Simulation summary

Compound  Space group  Case  Theory  Remark  Result  experimental value
La4GeAs2  I-42d  point defect Al_As, 1 out of 8  r²SCAN  -  electronic density of states near the Fermi level (within about 0.4 eV) 0.777 states/eV per atom  -
BiSnAu2In  C2/m  (0 0 1) facet, 8.1 Å thick layer  HSE  -  E_vac − E_F 4.12 eV  -
PdCuAl2  Fm-3m  (110) surface, 6.4 Å film  GGA-PBEsol  -  E_surf 1.31 J/m2  -
AlZnTi2  P4/mmm  (1 1 0) facet, 7.9 Å thick layer  r²SCAN  -  E_vac − E_F 4.03 eV  -
Tl2BiAsTe4  P2/m  neutral Tl vacancy (site 2 of 2), 32-atom cell, from the pure elements  optPBE-vdW  doubtful: it includes the strain energy of another functional's geometry  energy of formation 0.96 eV  -
Mg4GaSn5  P4/mmm  (110) surface, 9.4 Å film  DFT-LDA  -  calculated energy band gap 0.00 eV  -
low cristobalite (silica)  -  (0 0 1) facet, 8.8 Å thick layer  DFT-LDA  doubtful: it includes the strain energy of another functional's geometry  E_surf 2.17 J/m2  SiO2 (amorphous): mean surface energy 0.259 J/m² (296 K, surface in air, HF solution calorimetry)
La2Cu2Ga  P4/mbm  (101) surface, 5.2 Å film  r²SCAN  -  average nearest-neighbor distance 2.661 Å; slab thickness d between the centres of the outermost atoms 4.049 Å; minimum nearest-neighbour distance 2.412 Å  -
B3 zinc oxide  -  point defect Ni_Zn, 1 out of 27  WC  -  net μ_spin per cell 2.074 μB; largest on-site spin moment 1.501 μB  -
InSr2  P31m  point defect Ag_In (6-fold site), 1 out of 9  OFR2  -  electronic density of states near the Fermi level (within about 0.4 eV) 0.932 states/eV per atom  -
BaVS3  Cmc21  (010) surface, 22.8 Å film  GGA-PBEsol  -  electronic density of states near the Fermi level (within about 0.2 eV) 0.606 states/eV per atom; spin polarization P close to the Fermi level 72.54 %; largest on-site spin moment 0.645 μB  -
Al2Ga3As4Sb  Cm  neutral point defect V_Al (site 1 of 2), pure-element reservoirs, 30-atom supercell  GGA-PBEsol  doubtful  energy of formation 3.13 eV  -